Calculated properties

r2SCAN+D3(BJ)-ATM predicts that a (010) slab of CaLa₂ZrO₆ in P2₁/c (9.0 Å thick film) has a surface energy per unit area of 1.25 J/m2. mBEEF predicts that a (112̄0) slab of KHS in R3m (9.8 Å thick film) has a surface energy per unit area of 0.25 J/m2. PBEsol gives a (110) slab of Pd₃Se in I4̄ (14.3 Å thick film) a surface energy per unit area of 1.34 J/m2. r2SCAN+D3(BJ) predicts that the (010) surface of Mg2CdZnSe4 in Cm (4.2 Å film) (remark: doubtful: it includes the strain energy of another functional's geometry) has a surface energy per unit area of 0.47 J/m2. TPSS predicts that a (110) slab of Al₂AsBi in I4̄2d (10.6 Å thick film) (remark: doubtful: it includes the strain energy of another functional's geometry) has a surface energy per unit area of 0.52 J/m2. r²SCAN predicts that the (110) surface of AgAuPdSn in F-43m (9.2 Å film) (remark: doubtful: the cells may differ in a second way, such as a distortion that only some of them made, so their differences needn't come from the stated change) has a surface energy per unit area of 0.73 J/m2. mBEEF predicts that a (100) slab of ScAlGe in Cmcm (5.9 Å thick film) (remark: doubtful: it includes the strain energy of another functional's geometry) has a surface energy per unit area of 1.31 J/m2. PBEsol gives a (112̄0) slab of CsScS₂ in P6₃/mmc (7.7 Å thick film) a surface energy per unit area of 0.41 J/m2. r²SCAN gives a (110) slab of Li₂MgIn in Fm3̄m (7.0 Å thick film) a surface energy per unit area of 0.74 J/m2. LDA predicts that a (111) slab of AuGa₂ in Fm3̄m (7.0 Å thick film) (remark: doubtful: it includes the strain energy of another functional's geometry) has a surface energy per unit area of 0.85 J/m2. PET-OMat-S (machine-learned potential) predicts that a (001) slab of Hf₂Ta₃ in C2/m (5.8 Å thick film) has a surface energy per unit area of 2.04 J/m2. EAM (force field) predicts that the (110) surface of WMoPt4 in P4/mmm (7.8 Å film) has a surface energy per unit area of 2.26 J/m2. PET-OMat-S (machine-learned potential) predicts that a (100) slab of Sn₂Ge₃SeTe₄ in Imm2 (8.4 Å thick film) has a surface energy per unit area of 0.19 J/m2. PBEsol predicts that the (100) surface of CaAg2Ge2 in I4/mmm (6.4 Å film) has a surface energy per unit area of 1.02 J/m2. HISS predicts that a (100) slab of ScGa in Cmcm (4.0 Å thick film) (remark: doubtful: it includes the strain energy of another functional's geometry) has a surface energy per unit area of 1.68 J/m2. PBEsol predicts that a (001) slab of NbSi in P2₁3 (5.0 Å thick film) has a surface energy per unit area of 2.11 J/m2.